First-principles data

When a 2D sheet of orthorhombic MgTeMoO6 (No. 18) (1 layer) is calculated with HISS+SOC, the conduction band minimum below the vacuum level is 4.50 eV.
When a 2D sheet of rhombohedral PbAt2 (No. 166) (1 layer) is calculated with rVV10, the conduction band minimum below the vacuum level is 4.06 eV.